formula, space group, system, functional, remark, result
sinoite (disilicon dinitride oxide), -, substitutional Pb on the Si site (Pb_Si), DD-RSH-CAM, -, "r_min(Pb–O), charge state q = -2 2.12 Å; Pb off-site displacement, q = -2 1.64 Å; r_min(Pb–N), charge state q = -4 2.29 Å; Pb off-site displacement, q = -4 1.63 Å"
HfO2, Pca21, Pb on Hf's site, HSE, this charge state isn't settled, "r_min(Pb–O), charge state q = +2 2.06 Å; Pb off-site displacement, q = +2 0.14 Å; r_min(Pb–O), charge state q = 0 2.07 Å; Pb off-site displacement, q = 0 0.05 Å; r_min(Pb–O), charge state q = -2 2.24 Å; Pb off-site displacement, q = -2 0.12 Å"